Computed values

VMn4Si2 [P42nm]
functional: PBE
magnetization M: 0.00 μB per atom

Cs2MnTe2 [Ibam]
functional: PBEsol+U
magnetization M: 1.00 μB per atom

Co1 Fe3 Ni5 Pt3 [No. 25], (001) biaxial strain, ε = -2.25%
functional: PBE
magnetization M: 1.25 μB per atom

Nb1 O8 Ti1 V2 [No. 47], uniaxial ε_[100] = +1.6%, ε⊥ = 0
functional: LDA
magnetization M: 0.23 μB per atom